Calculated properties

compound & space group & case & functional & remark & result \\
\hline
Al2CO & P-4m2 & - & DFT-PBEsol & - & E$_{form}$ -1.26 eV/atom \\
PdAgO$_2$ (palladium silver oxide) & Pmna & - & HSE12s+SOC & doubtful: a missing or small moment may come from starting with too little spin, or none & calculated band-gap energy 0.00 eV \\
PdAlO2 & R-3m & - & DFT-r2SCAN & - & e-ph resistivity at 300 K (I ∥ ab) 2.714 μΩ cm; phonon-limited electrical resistivity ρ$_c$ at 300 K 58.82 μΩ cm; EPC constant λ 0.065; electron mean free path at 300 K 60.04 nm \\
InGa$_3$P$_4$ (indium gallium phosphide) & P3m1 & (10$\bar{1}$0) plane strained biaxially by -2.4% & DFT-PBEsol & without LO-TO splitting & top zone-centre optical mode 396 cm-1 \\